Calculated properties

According to r2SCAN meta-GGA, ZrNbCo (Fddd) has a lightness (L*) of 81, a CIELAB a* (+ red, − green) of 0.00, a CIE b* of 2 and a C* (CIELAB color) of 2. According to r2SCAN meta-GGA, Pa₆C₅H (C2/m, no. 12) has a R(450 nm) of 46 %, a R(550 nm) of 50 %, a R(633 nm) of 49 % and a R(650 nm) of 48 %. According to r2SCAN+U, La₂CuMnO₆ (C2/m, no. 12) has an E_hull of 0.0 meV/atom and a ρ of 6.92 g/cm^3. According to HSE06 hybrid DFT, Cs3Ce2AcTe6 (C2/m) has a theoretical minimum vertical gap between the valence and conduction bands of 2.66 eV. At the r2SCAN meta-GGA level, YScRhPt (P4mm) shows a lightness (L*) of 76, a CIELAB a* (+ red, − green) of 0.00, a CIE b* of 21 and a C* (CIELAB color) of 21. At the r2SCAN meta-GGA level, KTl(CN)₄ (potassium tetracyanothallate(III)) (I4₁/a, no. 88) shows a number of electrons in occupied 2p states per C atom of 2.5, a centroid of the occupied C 2p PDOS (E_VBM = 0) of -1.30 eV, a number of electrons in occupied 2p states per N atom of 3.5 and a centroid of the occupied N 2p PDOS (E_VBM = 0) of -0.99 eV. At the r2SCAN meta-GGA level, Zr2Mn (P-3m1) shows a real part of the relative permittivity at 633 nm of -2.1 and an imaginary relative permittivity (2nk) at 633 nm of 21. According to r2SCAN+U, CaAgCrF₆ (P-31c, no. 163) has an electron DOS effective mass of 3.1 m_e, a Nc at room temperature of 1.4e+20 cm⁻³, an energy offset of the next same-spin conduction band of 0.14 eV, an exchange splitting between the conduction band minima of the two spin channels of 0.28 eV, a hole effective mass mh* of 7.0 m_e and a hole DOS mass mdh of 10 m_e. At the r2SCAN meta-GGA level, VNi₂Al₃ (P4/mmm, no. 123) shows a stiffness coefficient c11 of 244 GPa, a stiffness coefficient c12 of 79.2 GPa, a stiffness coefficient c13 of 117 GPa, a stiffness coefficient c33 of 188 GPa, a stiffness coefficient c44 of 137 GPa and a stiffness coefficient c66 of 84.3 GPa. According to r2SCAN+U, NaUVO₅ (C2/c, no. 15) has a mean Na Bader volume of 9.5 Å3, a mean U Bader volume of 15.6 Å3, a mean V Bader volume of 8.5 Å3 and a mean O Bader volume of 17.0 Å3. At the r2SCAN+rVV10 level, K2CeI2Cl4 (C2/m) shows an electric field gradient Vzz at K of 0.30 ×10²¹ V/m², a K-site field-gradient asymmetry parameter of 0.14, a magnitude of e²qQ/h at the K site of 0.434 MHz, a highest-frequency K NQR line of 0.218 MHz, an electric field gradient Vzz at Ce of 9.06 ×10²¹ V/m² and a Ce-site field-gradient asymmetry parameter of 0.46. According to r2SCAN meta-GGA, NbAg2Zn3 (P4/mmm) has a g(EF) of 0.38 per eV per atom. According to r2SCAN+U shifted to the HSE06 gap, Ga2Cr4O9 (P-3c1) has a long-wavelength refractive index of 2.13, an electronic part of the relative permittivity (εel) of 4.52, a real part of the complex refractive index at 589 nm of 2.18, a birefringence in the long-wavelength limit of 0.001, a birefringence at a wavelength of 589 nm of 0.003 and an Abbe number of 31. At the r2SCAN meta-GGA level, Hf₃Cu₅ (P4/mmm, no. 123) shows a V/N of 15 A^3/atom. According to r2SCAN meta-GGA, Ag3In2Sn2 (C2/m) has a worst-axis ρ0λ of 17.7 ×10⁻¹⁶ Ω m². At the r2SCAN+U level, CuCoGaO4 (Imma) shows a formation energy from the elements of -1.4 eV/atom.